RPBE on rescaled r2SCAN geometries predicts that a free-standing 0.92 nm diameter [100] nanowire of Cu (Fm-3m) (21 atoms per repeat, 300 K, current along the wire) (remark: not checked against measurements) has a ballistic conductance at -0.2 eV relative to the Fermi level of 8.12 G₀, a ballistic conductance at -0.1 eV relative to the Fermi level of 9.71 G₀, a ballistic conductance at +0.1 eV relative to the Fermi level of 9.45 G₀ and a ballistic conductance at +0.2 eV relative to the Fermi level of 8.18 G₀.